Computed values

Calculations on a surface Hf atom (bonded to 6 O, and to O of the adsorbate; 1.5 Å below the adsorbate-free surface's top heavy atom; one of 2 alike) beside the adsorbed product of the step O-H* + Hf(OtBu)4 → O-Hf(OtBu)3* + tBuOH on hydroxylated m-HfO2(-111) with terminal and bridging OH coverages of 2.3 and 2.3 nm⁻² (areal coverage of 0.76 per square nanometer) with r2SCAN+rVV10 (remark: the product may have lower forms) yield a minimum bond distance r_min(Hf–O) of 2.03 Å, a distance from Hf to its farthest bonded O neighbor of 2.21 Å and a Hf–O bond length to the adsorbate of 2.26 Å.